Calculated properties

At the LDA level, SnLa4SbTe2 (space group P2/m) shows a density of electronic states g(E) within roughly 0.2 eV on either side of the Fermi level of 0.325 states/eV per atom. According to OFR2, Ge3SiC2 (space group Imm2) (at 5 GPa) has a density of electronic states g(E) within roughly 0.2 eV on either side of the Fermi level of 0.234 states/eV per atom.